Calculated properties

| crystal | symmetry | case | functional | lowest photon energy hν with α ≥ 10 μm⁻¹ [eV] | reflectivity at 589 nm [%] | 589 nm refractive index | imaginary refractive index (589 nm) | 193 nm refractive index | imaginary refractive index (193 nm) |
|---|---|---|---|---|---|---|---|---|---|
| Ca5Bi2O2 | #123 | ε_biax = +2.4% in the (001) plane | RS-DDH | 2.011 | 29.60 | 3.284 | 0.553 | 1.297 | 1.670 |